DFT results

With optB88-vdW, we obtain for ordered SnS₀.₅Se₁.₅ (C2/m, No. 12) (C2/m order with 46% unlike pairs) (remark: doubtful: it includes the strain energy of another functional's geometry) an E_f of -0.23 eV per atom.
With DFT-HSE06, we obtain for Fe₂Pt₃Mn₂ (C2/m, No. 12) (remark: not the ground state) an E_f of -0.51 eV per atom.
With MS-PBEl, we obtain for Y₃PdMg₂ (P4/mmm, No. 123) (remark: doubtful: it includes the strain energy of another functional's geometry) an E_f of -0.37 eV per atom.
Calculations on NaAlGeSe4 (I-4) with DFT-PBEsol yield an E_f of -0.67 eV per atom.
With PET-OMAD-S (machine-learned potential), we obtain for Y2Ga2Ge2N (I4/mmm) an E_f of -0.60 eV per atom.
With DFT-PBEsol, we obtain for Al₂Ti₂O₇ (C2/m, No. 12) an E_f of -2.97 eV per atom.
Calculations on MgSn2Cl6 (C2/m) with rVV10 yield an E_f of -1.51 eV per atom.
With WC, we obtain for NbW₂Co₄ (I4mm, No. 107) (remark: doubtful: it includes the strain energy of another functional's geometry) an E_f of 0.19 eV per atom.